{"compound": "cubic ZrFe2Ga", "space_group": "Fm-3m, cubic", "method": "r2SCAN", "remark": "without LO-TO splitting", "maximum zone-center phonon frequency (no LO-TO splitting) [cm-1]": 245}
{"compound": "hexagonal BaLaGa4", "space_group": "P6/mmm, hexagonal", "method": "PBEsol", "K_0 [GPa]": 55}